compound & space group & system & functional & remark & top optical phonon [cm-1] \\
\hline
Ni$_{3}$Si (nickel silicide) & Pm$\bar{3}$m, no. 221 & - & WC & without LO-TO splitting & 333 \\
LaSbO4 & C2/c & - & r²SCAN & without LO-TO splitting & 715 \\
CsLiZnO$_{2}$ (cesium lithium zinc oxide) & P3m1, no. 156 & - & PBEsol & without LO-TO splitting & 544 \\
ZrIr2In & Fm-3m & - & PET-OMAD-S (machine-learned potential) & without LO-TO splitting & 186 \\
SrOsRuO$_{6}$ (strontium osmium ruthenium oxide) & P312, no. 149 & - & PBEsol & doubtful: the cells may be in different spin or electronic states, so their differences needn't come from the stated change; without LO-TO splitting & 678 \\
CdHg3S4 & R3m & at 0.5 GPa & SevenNet-0 (machine-learned potential) & without LO-TO splitting & 274 \\
Ag$_{2}$GaAlO$_{4}$ (silver gallium aluminum oxide) & Pmma, no. 51 & - & PBEsol & without LO-TO splitting & 711 \\
In5Al2P4As3 & R3m & +1.6% biaxial strain in the (0001) plane & PBEsol & without LO-TO splitting & 424 \\